Calculated properties

bare monoclinic HfO2(-111), surface Hf atom (bonded to H and 6 O; 0.8 Å below the adsorbate-free surface's top heavy atom) beside reacted SiH4 (split into SiH3 (on O) and H (on Hf)), coverage 0.76 per nm²
functional: r2SCAN ΔSCF on r2SCAN+rVV10 geometries
remark: its lab check passed, but had no case like this; its calibration, in a metal, may not carry over; other products may be lower; less sure for a transition metal in a compound
core-level Hf 4f7/2 binding energy (from the vacuum level of the adsorbate-free surface, calibrated to one measured line): 21.12 eV

α-quartz SiO2(0001) surface at a geminal hydroxyl coverage of 9.7 nm⁻², Hf atom (bonded to 4 I, and to O of the surface) of intact adsorbed HfI4, at a coverage of 0.70/nm²
functional: r2SCAN ΔSCF on r2SCAN+rVV10 geometries
remark: its lab check passed, but had no case like this; its calibration, in a metal, may not carry over; less sure for a transition metal in a compound
core-level Hf 4f7/2 binding energy (from the vacuum level of the adsorbate-free surface, calibrated to one measured line): 22.60 eV